Calculated properties

A surface Ni atom (bonded to 8 Ni; level with the surface's top heavy atom; one of 16 alike) of bare Ni(100) was studied in r²SCAN+rVV10, where its minimum bond distance r_min(Ni–Ni) equals 2.41 angstrom and its d_max(Ni–Ni) equals 2.45 angstrom.